{"compound": "gas-phase dissociative electron attachment e⁻ + SnCl3(NHMe) → SnCl2(NHMe) + Cl⁻", "method": "r2SCAN-D4//ωB97X-D3(BJ)", "remark": "not checked against measurements", "thermodynamic threshold (T = 0 K) [eV]": -0.20}
{"compound": "gas-phase abstraction Ru(EtCp)(dmpd) + CH3 → Ru(cyclo[C(CHCH3)CHCHCHCH])(dmpd) + CH4", "system": "dmpd: 2,4-dimethylpentadienyl", "method": "PBE0-D3(BJ)//ωB97X-D3(BJ)", "remark": "the same calculation in ωB97M-V missed its lab check on transition metals' reaction enthalpies", "reaction enthalpy ΔH_r (298 K) [kJ mol⁻¹]": -66.3}
{"compound": "OOH on Cu(111)", "method": "rev-vdW-DF2", "remark": "this method missed its lab check", "reaction energy of formation from gaseous H2O and gaseous H2 [eV]": 3.16}
{"compound": "the gas-phase reaction ZrF2(OH)2 → ZrF(OH)2 + F", "method": "a collision-limit estimate on ωB97M(2)//PBE0-D3(BJ)", "remark": "not checked against measurements", "log10 of the upper limit to the high-pressure-limit rate constant (s⁻¹) at 200 °C": -54.3, "log10 of the upper limit to the high-pressure-limit rate constant (s⁻¹) at 300 °C": -41.9, "log10 of the upper limit to the high-pressure-limit rate constant (s⁻¹) at 400 °C": -33.3}